[DD-PBE0 on HSE06 geometries] rutile tin dioxide, Ga_Sn-Ta_Sn complex, charge +1, spin 1/2, about Cs symmetry, nucleus: Sn with 6 O at 2.03 to 2.21 Å, 2.21 Å from the atom with the most spin (remark: the isotropic part lacks core polarization): Fermi contact term of the ¹¹⁹Sn hyperfine interaction = 99.3 MHz, ¹¹⁹Sn dipolar hyperfine coupling T (A∥ = a_iso + 2T) = 5.87 MHz
[DFT (PBEsol)] a perfect crystal of fcc Cu, pulled normal to (22-1) at 0 K with the lateral lattice held and no shear, in its smallest cell, which allows no slip, tension positive: tensile stress at 18% strain = 23.1 GPa, tensile stress at 21% strain = 23.8 GPa, tensile stress at 24% strain = 24.2 GPa, tensile stress at 25.5% strain = 24.2 GPa, tensile stress at 26.25% strain = 24.2 GPa, tensile stress at 27% strain = 24.1 GPa
[harmonic transition-state theory on RPBE//rev-vdW-DF2] reaction Ni(dmap)2* → Ni(CH3N(CH3)CHCH(CH3)O)(dmap)* + H* on Ni/Si-terminated NiSi(111) precovered with 3.9 CH3 per nm², 1.54 nm² cell, dmap: 1-dimethylamino-2-propoxide (remark: the layer rearranges into a higher form than its reference, and a lower one may exist; may be too fast, as any rise to the separated fragments isn't counted): base-10 logarithm of the reaction probability per incident gas molecule at 300 °C, if not blocked by the layer = -22.9
[r²SCAN ΔSCF on r²SCAN+rVV10 geometries] pristine (101) facet of anatase TiO2, surface Ti atom (bonded to 5 O, and to Cl of the adsorbate; 0.7 Å below the adsorbate-free surface's top heavy atom; one of 2 alike) beside intact adsorbed TaCl5, surface coverage 0.86 nm⁻² (remark: its lab check passed, but had no case like this; less sure, as electrons probably drifted into a level that the hole pulls down; less sure for a transition metal in a compound): Ti 2p3/2 chemical shift referenced to the substrate's own Ti 2p3/2 line = -0.10 eV, relaxation contribution to the Ti 2p3/2 chemical shift with respect to the substrate peak = 0.11 eV
[DFT (r2SCAN)] a-InGaZnO (In:Ga:Zn = 10:1:1), O atom (bonded to 1 In and 2 Ga; 2.76 Å from the defect) at an O vacancy holding one H (charge +1; as H on metal; the missing O was bonded to 2 Ga and 1 Zn; nearest metals Ga at 1.8 Å, Zn at 1.9 Å, Ga at 2.8 Å, Ga at 3.2 Å and In at 3.5 Å) (remark: not checked against measurements; a learned potential made the glass; without the cell's charged background, about 0.2 eV higher per unit of positive charge; with the core hole its sign may differ): O 1s binding energy shift without final-state effects, relative to the O average in the defect-free film = -0.20 eV, O 1s BE shift (initial state only, same atom, defective minus pristine) = -0.15 eV
[PW6B95-D3(BJ)//ωB97X-D3(BJ)] gas-phase abstraction Mo(PhEt)2 + CH3 → Mo(cyclo[C(CHCH3)CHCHCHCHCH])(PhEt) + CH4, PhEt: ethylbenzene (remark: the same calculation in ωB97M-V missed its lab check on transition metals' reaction enthalpies): 298 K reaction enthalpy = -82.0 kJ/mol
[DFT (r2SCAN)] amorphous Ga-Zn-O with Ga:Zn = 1:2, O atom (bonded to 4 Zn; 3.81 Å from the defect) at interstitial H (charge +1; as a hydroxyl; nearest metals Ga at 2.5 Å, Zn at 2.5 Å, Zn at 2.8 Å, Ga at 3.0 Å and Zn at 3.3 Å) (remark: such values missed their lab check; a learned potential made the glass; includes a lasting rearrangement of the glass; the sign means little, as η is near 1): C_Q (e²qQ/h) of ¹⁷O = 2.01 MHz, asymmetry parameter of the nuclear quadrupole interaction = 0.95
[ωB97M-V/SMD//B3LYP-D4] SiON wet-etch step in which H3PO4 cleaves the Si-O bond of the model cluster SiF3-OSi(NH2)3 in water, with 3 extra explicit water molecules and 1 M etchant, via an associative route (remark: this method missed its lab check): gas-phase electronic contribution to ΔG‡ at 25 °C = 67.7 kJ/mol, implicit-solvent correction to the activation free energy at 25 °C = -46.7 kJ/mol, zero-point energy contribution to the Gibbs free energy of activation at 25 °C = 3.0 kJ/mol, thermal correction to ΔH‡ at 25 °C (ZPE not included) = -2.7 kJ/mol, entropy correction (-TΔS) to the Gibbs activation energy at 25 °C = 4.4 kJ/mol
[DFT (r2SCAN)] Be-doped polar orthorhombic HfO2 (Pca2₁) with Be on 3.12% of cation sites and charge-compensating vacancies on 1.56% of O sites, biaxially strained (0%) (001) film, single Hf31BeO63 SQS, coherent polarization reversal, O-crossing path through Pbcm (cation planes traversed) (remark: the same calculation in r2SCAN+rVV10 missed its lab check; real films switch at far lower fields): homogeneous-switching coercive field from the path's steepest slope, forward = 26.2 MV/cm, intrinsic Ec from the steepest slope of the path (backward) = 18.4 MV/cm
[HSE06 on r²SCAN+rVV10 geometries] Zn-W codoped zincblende GaN with 12.5% and 4.17% of the cations replaced, respectively, zero pressure, one Ga40Zn6W2N48 SQS (remark: this method missed its lab check): computed VBM–CBM gap (counting any defect levels) = 1.85 eV
[r²SCAN+rVV10//rev-vdW-DF2] RuCl2(CO)3 on the mixed aluminum/ruthenium-terminated RuAl (110) surface (remark: the same calculation in rev-vdW-DF2 missed its lab check; the slab's lower magnetic state isn't used): adsorption energy (negative values indicate binding) = -5.56 eV, ΔE_form, energy zero set by solid Ru and CH4, H2O, HCl and H2 gases = 1.23 eV
[DD-r²SCAN] hexagonal lanthanum oxide (space group P-3m1), N_O defect, M_tot = 1 μ_B at q = 0, M_tot = 0 μ_B at q = -1 (remark: the host also self-traps holes; such barriers missed their lab check, and real ones can be far lower): classical hole-capture energy barrier from the crossing of the configuration-coordinate curves, initial charge -1 = 1.26 eV, ΔEb for h⁺ capture (Marcus), initial charge state -1 = 1.13 eV
[rev-vdW-DF2] AlN(10-10) with OH and H coadsorbed one per site on all first-layer Al and N atoms respectively, band of the Al-O stretch of OH bonded to Al and Hf (one mode per cell) at the reacting site after the step O-H* + HfCl4 → O-HfCl3* + HCl, cell covering 0.9 square nanometres (remark: the product may have lower forms): vibrational frequency in the harmonic approximation = 691 cm-1
[rev-vdW-DF2] adsorbate-free Co(0001) surface, ordered monolayer of the alcohol C18H38O (R-OH → RO* + ½ H2, R = octadecyl), packing density 4.76 molecules/nm², 1 per supercell: tail gauche bond count = 0 per cell, number of adsorbate–surface bonds averaged over the molecules = 3 per molecule, mean d(O_mol–Co_surf) = 1.99 Å
[PBEsol ΔSCF on r²SCAN+rVV10 geometries] bare β-Ga2O3 (010) surface, surface Ga atom (bonded to 3 O, and to Cl of the adsorbate; level with the adsorbate-free surface's top heavy atom) beside reacted Cl2 (split into Cl (on O) and Cl (on Ga)), surface coverage 0.73 nm⁻² (remark: its lab check passed, but had no case like this; the surface is metastable, as it has a lower form; its calibration, in a metal, may not carry over; other products may be lower): BE(Ga 2p3/2) relative to E_vac of the surface prior to adsorption (single-line experimental calibration) = 1123.90 eV
[PBEsol on HSE06 geometries] monoclinic zirconia (space group P21/c), N_O-Nb_Zr complex, charge +1, spin 1/2, on the O site with 3 Zr at a mean 2.09 Å, about C1 symmetry, nucleus: Nb with 6 O at 1.91 to 2.23 Å and 1 N at 2.02 Å, part of the defect, 2.02 Å from the atom with the most spin (remark: this charge is never the stable one): site spin magnetisation (Voronoi-cell integration) = -0.017 electrons
[r²SCAN+rVV10] single Mo atom adsorbed on TiN(111) with a monolayer of NH in the positions the next N layer would occupy (remark: a lower site may have been missed; the adatom is metastable, as it's lower once it enters or rearranges the surface; it has partly or wholly broken a bond of the surface; an idealized termination): adatom–H bond length (shortest) at the most stable site = 1.78 Å, perpendicular height over the clean surface's highest atom, in the most favorable site = -0.03 Å, Bader charge at the most stable site = 1.45 e, abs(μ_spin) on the adatom (Hirshfeld, lowest site) = 0.00 μB
[ωB97M-V/SMD//B3LYP-D4] aqueous Si(OSiH3)(OH)2-OSiH3 + HF2⁻ reaction (Si–O cleavage, SiO2 cluster model), with 4 extra explicit water molecules and 1 M etchant, via an associative route (remark: this method missed its lab check): electronic energy of the product complex relative to the isolated reactants = -58.4 kJ/mol
[HSE06 on r²SCAN geometries] amorphous In-Ga-O with In:Ga = 1:1, O atom (bonded to 3 In and 1 Ga at 1.85 to 2.42 Å), defect-free quenched configuration #5 (remark: such values missed their lab check; a learned potential made the glass): C_Q (e²qQ/h) of ¹⁷O = -2.28 MHz
[harmonic transition-state theory on RPBE//rev-vdW-DF2] adsorbed AlH(CH3)2Cl → adsorbed AlH(CH3)2 + adsorbed Cl on η2-CuAl(001) with Al/Cu termination, lattice axes labelled so that b < c < a: log10 k_fwd (s⁻¹) at 200 °C = 5.8, log10 k_fwd (s⁻¹) at 300 °C = 6.7, log10 k_fwd (s⁻¹) at 400 °C = 7.4, log10 of the site-normalized backward rate constant in s⁻¹ at unit coverages, 300 °C = 8.0
[RPBE] Mo (molybdenum) (space group Im-3m), ordered alloy formed by replacing 1 out of every 16 Mo atoms with Ge, Mo15Ge (Pm-3m), neutral cell, [100] uniaxial tension with lateral and shear stresses relaxed: true stress in tension at 15% strain = 21.4 GPa
[hybrid DFT (HSE06)] alpha-quartz silica, Al_Si-Zr_Si complex, charge 0, spin 1/2, about C1 symmetry, nucleus: O with 2 Si at 1.61 to 1.62 Å, 4.75 Å from the atom with the most spin (remark: HSE06, which gave the structure, may spread the hole too far): ¹⁷O HFC principal value Aii (lowest in magnitude) = 3.57 MHz, ¹⁷O principal hyperfine coupling constant (middle by magnitude) = 3.64 MHz, principal component of A(¹⁷O) with the largest absolute value = -7.93 MHz, core-polarisation term of the isotropic ¹⁷O HFCC = 3.15 MHz
[HISS] hydrogen interstitial (H_i) in amorphous In-Ge oxide with In:Ge = 5:1 (remark: a learned potential made the glass; not checked against measurements; only 5 of 18 sites gave a value; in r2SCAN it would probably ionise first at some sites): σ(Em,min) over sites, metal-bound H → OH, q = -1 = 0.33 eV
[dielectric-dependent range-separated hybrid r²SCAN] Si on B's site beside an adatom of H in free-standing monolayer h-BN (remark: a charge is only barely stable): equilibrium charge state at midgap = 0.00 e, largest stable q (signed) = 1 e, most negative stable charge state = 0.00 e